single hydrogen atom on the (211) face of tungsten / GGA-PBEsol (remark: not checked against measurements) / atomic adsorption energy with respect to the isolated atom (negative means binding) -3.429 eV